[r²SCAN+rVV10] clean Ru(0001) surface, reaction Ru(tmm)(CO)3 → C7H5O3Ru* + H* (by C-H scission; Ru(tmm)(CO)3 = tricarbonyl(trimethylenemethane)ruthenium) at a full inhibitor layer of thiophene (bound by thiophene → C4H4S*; 2.5 per nm²), less one molecule per cell,, 1.57 nm² cell: Bader atomic charge of the Ru atom taking part in the reaction, at the transition state = 0.13 e, Bader atomic charge of the C atom taking part in the reaction, at the transition state = -0.32 e, Bader atomic charge of the H atom taking part in the reaction, at the transition state = -0.04 e